First-principles data

* β-Si3N4(10-10) with 4.5 NH2 and 4.5 NH per nm², after adsorbing 1.5 HF per nm², 1.32 nm² cell: r²SCAN+rVV10 mean net atomic charge (Bader) of added F with 1 Si neighbors -0.89 e, mean F-Si bond length for added F bonded to 1 Si 1.618 Å